Calculated properties

Crystal	Symmetry	Case	Method	Remark	Result
Al5P3As2	R3m	(11-20) surface, 7.9 Å film	DFT-PBE	-	average distance from each atom to its closest neighbor 2.371 Å; slab thickness between the outermost nuclei 6.628 Å; minimum nearest-neighbour distance 2.334 Å
GeSe2	P-3m1	sheet, 4 layers	rev-vdW-DF2	-	average distance from each atom to its closest neighbor 2.587 Å; thickness excluding van der Waals radii 21.35 Å; mean interlayer spacing ⟨d⟩ 6.099 Å
fcc Ag	-	(001) face, 6.1 Å thick	DFT-PBEsol	-	average distance from each atom to its closest neighbor 2.845 Å; slab thickness between the outermost nuclei 3.995 Å; minimum nearest-neighbour distance 2.845 Å
2H-GaP	-	(10-10) face, 13.5 Å thick	DFT-PBE	-	average distance from each atom to its closest neighbor 2.348 Å; slab thickness between the outermost nuclei 11.64 Å; minimum nearest-neighbour distance 2.270 Å
cubic AlP	-	(110) face, 3.9 Å thick	DFT-PBEsol	-	average distance from each atom to its closest neighbor 2.292 Å; slab thickness between the outermost nuclei 2.306 Å; minimum nearest-neighbour distance 2.292 Å
Bi2Te3	R-3m, #166	two-dimensional structure, N = 2 layers	PBE+D3(BJ)	-	average distance from each atom to its closest neighbor 3.100 Å; thickness excluding van der Waals radii 17.67 Å; mean interlayer spacing ⟨d⟩ 10.13 Å
WCoB	Pnma, #62	(001) face, 6.6 Å thick	DFT-PBEsol	-	average distance from each atom to its closest neighbor 2.123 Å; slab thickness between the outermost nuclei 5.235 Å; minimum nearest-neighbour distance 2.003 Å
EuMg2Bi2	P-3m1, #164	(0001) face, 15.3 Å thick	DFT-PBEsol	-	average distance from each atom to its closest neighbor 2.958 Å; slab thickness between the outermost nuclei 12.79 Å; minimum nearest-neighbour distance 2.817 Å
WP	I4_1md, #109	(100) face, 8.0 Å thick	DFT-PBEsol	-	average distance from each atom to its closest neighbor 2.389 Å; slab thickness between the outermost nuclei 6.704 Å; minimum nearest-neighbour distance 2.234 Å
MnNiCl2I2	Cm	sheet, 2 layers	rev-vdW-DF2	-	average distance from each atom to its closest neighbor 2.561 Å; thickness excluding van der Waals radii 9.220 Å; mean interlayer spacing ⟨d⟩ 6.224 Å
AlVO4	I-4m2, #119	(100) face, 7.4 Å thick	DFT-PBE	-	average distance from each atom to its closest neighbor 1.755 Å; slab thickness between the outermost nuclei 8.527 Å; minimum nearest-neighbour distance 1.593 Å
LiAsSe2	C2/m, #12	(110) face, 21.6 Å thick	DFT-PBEsol	doubtful: the cells may differ in a second way, such as a distortion that only some of them made, so their differences needn't come from the stated change	average distance from each atom to its closest neighbor 2.451 Å; minimum nearest-neighbour distance 2.326 Å